Calculated properties

crystal & symmetry & system & experiment & functional & remark & result \\
\hline
CsNa$_2$TaSe$_3$O & Cm & under 3 GPa & - & GW (G0W0@HSE06) & - & calculated minimum direct band gap 4.723 eV \\
Sr$_2$DyBiO$_6$ & Fm$\bar{3}$m & under 4 GPa & - & PBEsol+SOC & - & total magnetic moment per atom 0.49 μB/atom \\
Mg$_3$Ni$_3$P$_4$ & P$\bar{4}$3m & - & - & DFT (PBEsol) & - & formation enthalpy -0.45 eV/atom \\
NaGeO & I4/mmm & - & - & hybrid DFT (HSE06) & doubtful: it includes the strain energy of another functional's geometry & formation enthalpy -0.98 eV/atom \\
AgGaSe$_2$ & Ibam & - & AgGaSe2 (I-42d): formation enthalpy = -239.4 kJ/mol (298 K, EMF) & hybrid DFT (HSE06) & doubtful: it relaxed to a cell whose proportions differ from the given one's by over 8% & formation enthalpy -0.49 eV/atom \\
Ba6SSe3Te2 & C2/m & -2.4% biaxial strain in the (100) plane & - & hybrid DFT (HSE06) & - & V/N 36.7 Å3/atom \\
Pb$_5$SnSe$_6$ & P$\bar{3}$m1 & +3% biaxial strain parallel to (11$\bar{2}$0) & - & hybrid DFT (HSE06) & - & a 4.418 Å; lattice constant c 21.93 Å; crystallographic density D$_x$ 7.487 g/cm3; average nearest-neighbor distance ⟨d$_{NN}$⟩ 3.080 Å; d$_{min}$(Sn–first shell) 3.038 Å; maximum distance from Sn to its first-shell neighbors 3.122 Å \\
ordered Mg$_{0.5}$Cd$_{0.5}$Se & P3m1 & - & - & DFT (r2SCAN) & - & formation enthalpy -1.11 eV/atom \\
CdZn$_4$SSe$_4$ & I$\bar{4}$m2 & - & - & Stillinger-Weber (force field) & - & bulk modulus 67 GPa \\
SrAg$_2$S$_2$ & P$\bar{3}$m1 & - & - & DFT (r2SCAN) & - & V/N 22.3 Å3/atom \\
Ca$_2$PbO$_4$ & I4/mmm & in the unit cell of Ca$_2$ZrO$_4$ & - & DD-RSH-CAM & - & calculated minimum direct band gap 4.659 eV \\
NiZnC$_6$N$_6$ & Fm$\bar{3}$m & - & - & DFT (PBEsol) & - & calculated bandgap energy 3.14 eV \\
PbCu3S2Se2 & Fmm2 & - & - & hybrid DFT (HSE06) & - & density of states N(E) averaged over approximately E$_F$ ± 0.2 eV 0.430 states/eV per atom \\
TiSn$_2$NbSe$_8$ & P3m1 & - & - & r²SCAN+D3(BJ) & - & density of states N(E) averaged over approximately E$_F$ ± 0.4 eV 0.282 states/eV per atom \\
Mo$_3$S$_5$Se & P3m1 & - & - & PET-OMat-S (machine-learned potential) & doubtful: it includes the strain energy of another functional's geometry & formation enthalpy -0.84 eV/atom \\
CaPd$_4$O$_8$ & R$\bar{3}$m & in the unit cell of BaPd$_4$O$_8$ & - & hybrid DFT (HSE06) & - & calculated bandgap energy 0.00 eV \\
GaAlSe2 & I4/mcm & - & - & DFT (LDA) & - & V/N 21.5 Å3/atom \\
PbB$_2$SnO$_6$ & R$\bar{3}$ & - & - & DFT (PBEsol) & - & bulk modulus 118 GPa \\
Ga4B3As7 & R3m & +1% biaxial strain in the (0001) plane & - & DFT (r2SCAN) & - & strain-induced change in total energy 2.275 meV per atom; average in-plane stress (σ$_{xx}$ + σ$_{yy}$)/2 (tensile > 0) 1.915 GPa \\
MnPd$_2$PtNi$_4$ & P4/mmm & - & - & DFT (PBEsol) & - & bulk modulus 202 GPa \\
MoCu$_3$Te$_4$ & P$\bar{4}$3m & - & - & DFT (PBEsol) & - & formation enthalpy -0.04 eV/atom \\
TiMo$_5$ & Cmmm & - & - & HISS & - & density of states N(E) averaged over approximately E$_F$ ± 0.2 eV 0.361 states/eV per atom \\
Ta$_4$CuAgGa$_2$ & Pm & - & - & PET-OMat-S (machine-learned potential) & - & V/N 16.9 Å3/atom \\
C8H9NSe & P-1 & - & - & HSE06+D3(BJ) & doubtful: the cell isn't fully relaxed & V/N 10.4 Å3/atom \\
CaLaCu2Si4 & Amm2 & - & - & PET-OMat-S (machine-learned potential) & - & formation enthalpy -0.49 eV/atom \\
D024 TiPt3 & P63/mmc & -2% biaxial strain in the (0001) plane & - & DFT (PBEsol) & - & calculated bandgap energy 0.00 eV \\
W$_6$PtRh & P4/mmm & under 3 GPa & - & DFT (r2SCAN) & - & V/N 15.4 Å3/atom \\
ScIrCoB2 & I-4m2 & - & - & DFT (PBEsol) & - & lowest optical phonon frequency at Γ (imaginary shown as negative) 187.6 cm⁻¹ \\
hexagonal NiSe & - & - & - & DFT (PBEsol) & - & bulk modulus 138 GPa \\
Ti$_3$MoSi$_4$ & Pm & -1.5% biaxial strain parallel to (001) & - & SevenNet-l3i5 (machine-learned potential) & - & V/N 14.6 Å3/atom \\
La$_6$Sn$_3$O$_2$ & I4/mmm & +0.8% biaxial strain parallel to (001) & - & BEEF-vdW & - & V/N 30.0 Å3/atom \\
CdI$_3$ & C2 & +2.4% biaxial strain parallel to (100) & - & mBEEF & - & absorption edge at α = 10 μm⁻¹ 2.602 eV; optical reflectivity at a wavelength of 589 nm 18.22 %; refractive index at 589 nm 2.490; imaginary part of the refractive index at 589 nm 0.000; refractive index at 193 nm 2.111; imaginary part of the refractive index at 193 nm 0.529 \\